Calculated properties

| formula | space group | case | method | remark | result |
|---|---|---|---|---|---|
| β-Si3N4 | P63/m | Sb on N's site, charge -1, spin 1/2, on the N site with 3 Si at a mean 1.74 Å, about Cs symmetry, nucleus: N with 3 Si at 1.68 to 1.83 Å, 1.83 Å from the atom with the most spin, mean of 2 alike | HSE06 | this charge is never the stable one | isotropic hyperfine parameter A_iso of ¹⁴N 58.2 MHz; nitrogen-14 anisotropic hyperfine parameter (A∥ − a)/2 3.75 MHz; ¹⁴N nuclear quadrupole coupling constant -1.87 MHz; ηQ 0.39; N↑ − N↓ in the atom's Voronoi cell 0.097 electrons; spin-up minus spin-down s occupation in the atom's PAW sphere 0.018 electrons |
| splitting of Si(OH)3-OH at its Si-O bond by HF with water as the solvent | - | no further explicit waters, etchant at 1 mol/L, associative path | B3LYP-D4/C-PCM | this method missed its lab check | Gibbs free energy rise ΔG (25 °C, between the two barrier-defining points of ωB97M-V) 101.0 kJ/mol |
| single gas-phase pair of neutral Na and Ag atoms | - | lowest electronic state found | scalar-relativistic r²SCAN | - | energy spacing of the two most stable electronic configurations identified at an interatomic distance of 0.2 Å 0.95 eV; energy spacing of the two most stable electronic configurations identified at an interatomic distance of 0.25 Å 0.83 eV; energy spacing of the two most stable electronic configurations identified at an interatomic distance of 0.3 Å 0.76 eV; energy spacing of the two most stable electronic configurations identified at an interatomic distance of 0.35 Å 0.81 eV; energy spacing of the two most stable electronic configurations identified at an interatomic distance of 0.4 Å 0.03 eV; energy spacing of the two most stable electronic configurations identified at an interatomic distance of 0.45 Å 0.31 eV |
| gas-phase dissociative ionization e⁻ + WCp(CO)(NO) → WCp(NO)⁺ + CO + 2 e⁻ | - | - | PBE0-D3(BJ)//ωB97X-D3(BJ) | not checked against measurements; the double hybrid and the other functionals disagree; a ground state's spin is unsure | thermochemical threshold Eth(0 K) 9.10 eV |